Simulation summary

## pristine monoclinic HfO₂(001), C atom (bonded to 2 F and C, and to O of the surface) of intact adsorbed hexafluorobutadiene, adsorbate coverage of 0.95 per nm²
r2SCAN ΔSCF on r2SCAN+rVV10 geometries results
remark: its lab check passed, but had no case like this; the surface is metastable, as it has a lower form; at best metastable, as a reacted form is lower; a bond of the surface opens; less sure, as electrons probably drifted into a level that the hole pulls down
C 1s binding energy (referenced to the vacuum level of the adsorbate-free surface, calibrated to one measured line): 296.69 eV

## low-cristobalite SiO₂(101) (single-silanol coverage: 4.9 nm⁻²), band of the O-H stretch of weakly hydrogen-bonded OH bonded to Si (the 2nd highest in wavenumber of 3 such; one mode per cell) at the reacting site after the step O-H* + HfI4 → O-HfI3* + HI, slab model with a cell area of 1.6 nm²
PBEsol results
remark: not checked against measurements; the product may have lower forms; rough, from few k-points
in-plane infrared intensity Ix + Iy per cell: 410 km/mol

## polar orthorhombic (Pca21) ZrO2 with uncompensated vacancies on 3.12% of the O sites, (111) film at +2% biaxial strain, Zr32O62 cell, uniform polarization reversal with oxygen crossing the cation planes, through Pbcm
PBEsol results
remark: not checked against measurements
ferroelectric switching barrier: 139.5 meV per formula unit
E_reversed − E_initial (dopants fixed in place): 4.7 meV per formula unit
spontaneous polarisation along c, taken as half the switched charge: 68.0 μC cm⁻²

## a-Al₂O₃ functionalized with OH at 7.2 groups/nm², surface O atom (bonded to H and Al, and to Mo of the adsorbate; 0.6 Å below the adsorbate-free surface's top heavy atom) beside reacted Mo(NtBu)2(NMe2)2 (turned into C12H31MoN4 (with H from the slab, on O)), adsorbate coverage of 0.45 per nm²
HSE06 ΔSCF on r2SCAN+rVV10 geometries results
remark: its lab check passed, but had no case like this; one small patch, and a learned potential made the glass; the surface is metastable, as it has a lower form; other products may be lower
O 1s binding energy (referenced to the vacuum level of the adsorbate-free surface, calibrated to one measured line): 536.96 eV
O 1s binding energy shift relative to the substrate peak: 0.97 eV